## alpha-dimagnesium tricarbide, shear strain of +4.5% between the [001] and [010] directions
DFT-PBEsol results
remark: without LO-TO splitting
highest Γ-point phonon frequency: 1745 cm⁻¹

## Cd3Hg3Se5Te [P3m1, no. 156]
DFT-r2SCAN results
remark: without LO-TO splitting
highest Γ-point phonon frequency: 187 cm⁻¹